Simulation summary

crystal	space group	system	theory	remark	result
CuAlSe2	P42/m	neutral Al vacancy, 32-atom cell, from the pure elements	r2SCAN	doubtful: the cell, or its vacuum, may be too small for this result	formation energy 3.3 eV
Ti3Ag4	I4/mmm, no. 139	-	HSE06	-	computed band gap 0.0 eV
SrHf3N4	P6_3/mmc, no. 194	O at the N position (O_N) (6-fold site), site fraction 1/24	r2SCAN	-	density of states within about 0.4 eV of the Fermi level 0.215 states/eV per atom
L12 TiIr3(111) surface	Pm-3m, no. 221	d_slab = 11.1 Å	OFR2	-	computed band gap 0.0 eV
W2Mo3S4Se6	Cm, no. 8	neutral S-site vacancy (V_S) (site 1 of 4), vs. pure elements, 30 atoms/cell	rMS-RPBEl	doubtful: it includes the strain energy of another functional's geometry	formation energy 2.6 eV
K2CuVSe4(100) surface	Fddd, no. 70	d_slab = 5.5 Å	PET-OMat-S (machine-learned potential)	-	surface energy 0.7 J/m2
chalcopyrite AgInS2	I-42d	Rh substituting for Ag, 25% Rh	PBEsol+DMFT	-	largest lasting moment of a d shell in the paramagnet 1.584 μB; largest instantaneous moment of a d shell 1.757 μB
La4SbN2	P2_1/m, no. 11	neutral Sb-site vacancy (V_Sb), vs. pure elements, 28 atoms/cell	PBEsol	-	formation energy 3.2 eV